{"compound": "Th3P4-type U3Sb4", "experiment": "ordered moment 2.36 μB (Th3P4 type, for U, U5-6 sites, net moment along [001])", "method": "r2SCAN", "remark": "doubtful: the moment doesn't fit the electron count, so bands are partly filled on this k-mesh", "largest atomic spin magnetic moment [μB]": 2.274}
{"compound": "double perovskite La2NiTiO6(010)", "system": "8.3 Å slab", "method": "r2SCAN", "largest atomic spin magnetic moment [μB]": 1.658}
{"compound": "Cs2VF4", "space_group": "I4/mmm", "system": "O substituting for F (next to 1 V), 1 in 20", "method": "r²SCAN+rVV10", "remark": "not the ground state; doubtful: the run may have ended in a false, metastable or unconverged electronic or spin state", "largest atomic spin magnetic moment [μB]": 2.394}
{"compound": "VOBr2", "space_group": "No. 71", "system": "2D sheet, number of layers: 1", "method": "r²SCAN+rVV10", "largest atomic spin magnetic moment [μB]": 0.905}
{"compound": "Ca2MnSbO6", "space_group": "No. 12", "method": "LDA", "remark": "not the ground state", "largest atomic spin magnetic moment [μB]": 3.768}
{"compound": "In2CrTeO8(010)", "space_group": "No. 65", "system": "10.3 Å slab", "method": "r²SCAN+rVV10", "largest atomic spin magnetic moment [μB]": 1.901}
{"compound": "GdTlSe2(11-20)", "space_group": "No. 166", "system": "4.1 Å slab", "method": "LDA+U+SOC", "largest atomic spin magnetic moment [μB]": 6.857, "maximum absolute local orbital moment [μB]": 0.009}
{"compound": "CrAg3Se4", "space_group": "P-43m", "method": "HISS", "largest atomic spin magnetic moment [μB]": 2.854}
{"compound": "GdNbO4(001)", "space_group": "No. 88", "system": "8.3 Å slab", "method": "HSE06", "largest atomic spin magnetic moment [μB]": 6.939}
{"compound": "Ba2UMnS2O4", "space_group": "No. 139", "method": "HSE06", "largest atomic spin magnetic moment [μB]": 4.503}
{"compound": "HfZrVTe6", "space_group": "R3", "method": "HISS", "largest atomic spin magnetic moment [μB]": 2.050}
{"compound": "MnHfF6(10-10)", "space_group": "No. 148", "system": "6.7 Å slab", "method": "PBEsol", "largest atomic spin magnetic moment [μB]": 4.380}
{"compound": "SrRuTeO6", "space_group": "No. 149", "method": "N12", "largest atomic spin magnetic moment [μB]": 1.399}
{"compound": "FeCuO3(0001)", "space_group": "No. 148", "system": "9.1 Å slab", "method": "LDA+U", "remark": "not the ground state", "largest atomic spin magnetic moment [μB]": 3.411}
{"compound": "La2Si2O7", "space_group": "P1", "system": "F substituting for O (site 11 of 14), 1 in 28", "method": "r2SCAN", "remark": "doubtful", "largest atomic spin magnetic moment [μB]": 0.050}
{"compound": "BaVNiAs2(100)", "space_group": "No. 119", "system": "4.0 Å slab", "method": "r2SCAN", "largest atomic spin magnetic moment [μB]": 1.445}
{"compound": "FeTeO3F", "space_group": "P21/c", "system": "(001) surface, 12.3 Å film", "method": "HSE06", "remark": "not the ground state", "largest atomic spin magnetic moment [μB]": 4.086}
{"compound": "Zn2Cr3GaSe8", "space_group": "R-3m", "method": "TM", "remark": "not the ground state", "largest atomic spin magnetic moment [μB]": 2.966}
{"compound": "MgSnFeF6", "space_group": "C2", "method": "r²SCAN+rVV10", "largest atomic spin magnetic moment [μB]": 3.527}
{"compound": "Tl2MnCl2Br4(101)", "space_group": "No. 139", "system": "22.8 Å slab", "method": "HISS", "largest atomic spin magnetic moment [μB]": 3.546}
{"compound": "NdScO4", "space_group": "Cm", "method": "HSE06", "largest atomic spin magnetic moment [μB]": 2.868}
{"compound": "MgV4S8", "space_group": "No. 216", "method": "PBEsol+SOC", "largest atomic spin magnetic moment [μB]": 1.392, "maximum absolute local orbital moment [μB]": 0.014}
{"compound": "Ru4Ir5Co3", "space_group": "No. 156", "method": "r2SCAN", "largest atomic spin magnetic moment [μB]": 1.961}
{"compound": "AcFePb2O6", "space_group": "No. 146", "method": "N12", "largest atomic spin magnetic moment [μB]": 1.072}